DFT results

Formula & Symmetry & Functional & Computed distance of the optical gap E_opt from 3.9 eV [eV] \\
\hline
trigonal Ac₂Rb₂SeS₃ & P3m1, No. 156 & derived from G0W0 with the Bethe-Salpeter equation (from r2SCAN) & 0.13 \\
tetragonal ZrAl₂MgN₄ & I4̄, No. 82 & derived from G0W0 with the Bethe-Salpeter equation (from r2SCAN) & 0.48 \\